| Formula | Symmetry | Theory | Result |
|---|---|---|---|
| BaIr₂Cu | R3m | DFT-r2SCAN | mean atomic volume 22.9 Å3/atom |
| Pt₅Cu₆Ag | Cmmm | DFT-r2SCAN | average volume of platinum atoms by Bader partitioning 17.3 Å^3; average volume of copper atoms by Bader partitioning 10.3 Å^3; average volume of silver atoms by Bader partitioning 14.7 Å^3 |
| Au₇Ga₃Sn | C2/m | DFT-r2SCAN | width of the hyperbolic frequency range 0.00 eV; avg. Im ε_inter for λ from 800 to 2500 nm 50 |
| Ba₄AgIn₂ | I4/mmm | DFT-r2SCAN | C_abs/V of a small sphere in water (400–700 nm) 33 μm²/μm³; C_abs/V of a small sphere in water (700–1350 nm) 9.8 μm²/μm³ |
| ZrPdGa₂ | Cmcm | DFT-r2SCAN | distance between nearest gallium atoms 2.54 Å; shortest Pd–Ga bond length 2.54 Å; shortest Zr–Pd bond length 2.85 Å |
| Sc₃Ga | P6₃/mmc | DFT-r2SCAN | magnetization M 0.46 μB/atom |
| NpSCl | Pmmn | r²SCAN+rVV10 | effective mass of holes in the a direction 3.3 m_e; hole effective mass along c 4.9 m_e; hole effective mass along [010] 5.9 m_e |
| Au₃Al₂ | Pnma | DFT-r2SCAN | avg. Im ε_inter for λ from 800 to 2500 nm 62 |
| Li₂Ag₂MgCl₆ | C2/m | DFT-r2SCAN | electron occupation of the 4d subshell per silver atom 9.9; occupied Ag 4d band centre relative to the VBM -1.61 eV; electron occupation of the 3p subshell per chlorine atom 5.7; occupied Cl 3p band centre relative to the VBM -2.66 eV |
| Ag₁₂Zn₃Sn | P4/mmm | DFT-r2SCAN | K_0 100 GPa |
| Sr₂Rh₂Zn₁₅ | R-3m | DFT-r2SCAN | V_zz(Sr) -0.84 ×10²¹ V/m²; strontium electric field gradient (EFG) asymmetry parameter 0.00; unsigned quadrupole coupling constant (QCC) of Sr 6.22 MHz; highest nuclear quadrupole resonance frequency of strontium 1.04 MHz |
| Ga₅Al | P2₁/m | DFT-r2SCAN | resistivity × MFP, worst axis 9.91 ×10⁻¹⁶ Ω m² |
| Sb₂(HPO₃)₃ | P-1 | DFT-r2SCAN | energy separation between the two highest valence bands 0.21 eV |
| La4ScTe7 | Cm | r²SCAN+rVV10 | ω_p 1.58 eV; rms electron group velocity at E_F 4.25 ×10⁵ m/s; ρλ 86.0 ×10⁻¹⁶ Ω m²; minimum plasma frequency 0.65 eV; Drude plasma energy (maximum over directions) 2.46 eV; resistivity scaling figure of merit ρλ for the best axis 37.1 ×10⁻¹⁶ Ω m² |
| Sr₃Ir₂Sn₄ | C2/m | DFT-r2SCAN | electron occupation of the 5d subshell per iridium atom 8.3; occupied Ir 5d band centre relative to E_F -2.46 eV; electron occupation of the 5s subshell per tin atom 1.6; occupied Sn 5s band centre relative to E_F -7.53 eV; electron occupation of the 5p subshell per tin atom 3.1; occupied Sn 5p band centre relative to E_F -2.57 eV |
| Ba₂LaTe₃ | P-3m1 | r²SCAN+rVV10 | unsigned quadrupole coupling constant (QCC) of La 5.22 MHz; highest nuclear quadrupole resonance frequency of lanthanum 1.12 MHz |